Q: What does ωB97X-D3(BJ) give for the gas-phase protolysis Ni(CH2CHCH2)Cp + CH3CH2OH → Ni(CH3CH2O)Cp + CH3CHCH2?
A: The distance between the Ni and C atoms of the reacting bond in the first reactant is 1.94 angstrom, the Mayer bond order of the reacting Ni-C bond in the first reactant is 1.96, the Hirshfeld charge q_Ni in reactant 1 is 0.10 e, the separation between the H and O atoms of the second reactant's reacting bond is 0.96 angstrom and the H-O Mayer BO (reacting bond, reactant 2) is 0.98.